{"formula": "Li6PAs", "sg": "P-6m2", "xc": "SCAN", "electron effective mass [m_e]": 0.31}
{"formula": "Fe4Ni", "sg": "R-3m", "case": "P = 4.5 GPa", "xc": "DFT (PBE)", "volume [Å³/atom]": 11}